Computed values

α-cristobalite-type SiO2(101) with 4.9 CH3/nm² attached to surface silicon atoms, Ru atom (in O4Ru; bonded to 4 O) of reacted RuO4 (turned into CH3O4Ru (with CH3 from the slab, on Si)), surface coverage 0.61 nm⁻² by r2SCAN+rVV10 (remark: other products may be lower) => shortest bond length Ru-O 1.68 Å, longest bond length Ru-O 1.90 Å, height above the adsorbate-free surface's top heavy atom 0.6 Å
pristine GaN (10-10) facet, Ru atom (in O4Ru; bonded to 4 O, and to N of the surface) of reacted RuO4 (split into O3Ru (on Ga and N) and O (on Ga)), surface coverage 1.01 nm⁻² by r2SCAN+rVV10 (remark: other products may be lower) => shortest bond length Ru-O 1.67 Å, longest bond length Ru-O 2.14 Å, bond length Ru-N (to the surface) 2.13 Å, height above the adsorbate-free surface's top heavy atom 1.8 Å